First-principles data

cesium lithium zinc sulfide CsLiZnS2 [I-4m2]
functional: r²SCAN
lowest optical-branch frequency at the BZ center (negative for an imaginary mode): 63.55 cm-1
average ε_∞: 4.234
direction-averaged n(0): 2.058
signed birefringence (n_ε − n_ω): -0.124

Ir-Cu compound IrCu [I41/amd]
functional: GGA-PBEsol
calculated band gap: 0.0 eV

Ta-W-Mo compound TaW2Mo [Pm]
functional: r²SCAN
formation energy per atom: -0.1 eV per atom

magnesium iron oxide MgFeO4 [Pnc2]
functional: GGA-PBEsol
bulk modulus B_0: 122 GPa

lithium strontium arsenide LiSrAs [P63/mmc]
functional: mBJ
strong optical absorption onset E_onset at 10 μm⁻¹: 2.620 eV
R at 589 nm: 28.05 %
refractive index at 589 nm: 3.242
extinction coefficient κ (λ = 589 nm): 0.172
refractive index at 193 nm: 1.353
extinction coefficient κ (λ = 193 nm): 2.014

Mg6SSe2Te3 [Pm], -1.2% biaxial strain in the (100) plane
functional: r²SCAN
remark: without LO-TO splitting
top zone-centre optical mode: 336 cm-1

sodium barium tin bromide Na2BaSnBr6 [R3]
functional: r²SCAN
remark: doubtful: two programs disagree under PBEsol
CBM effective mass: 1.37 m0

Nb5TiCN5 [P3m1]
functional: GGA-PBEsol
DOS within ~0.4 eV of E_F: 0.419 states/eV per atom
Hill shear modulus: 197.1 GPa
Hill-averaged Young's modulus: 489.6 GPa
C11: 569.0 GPa
C12: 200.7 GPa
C13: 130.1 GPa

ordered BeSe0.5Te0.5 [P-4m2]
functional: GGA-PBEsol
V/N: 19 Å3/atom

ordered K0.5Na0.5InI0.5Br1.5 [Pm]
functional: PET-OMAD-S (machine-learned potential)
V/N: 34 Å3/atom

Sr-Ag-Al-Sn compound Sr6Ag3AlSn2 [C2], +2% uniaxial strain along [001]
functional: GGA-PBEsol
lowest optical-branch frequency at the BZ center (negative for an imaginary mode): 39.09 cm-1

ordered Ge0.75Si0.25 [P-4m2], at 4 GPa
functional: HSE
calculated band gap: 1.0 eV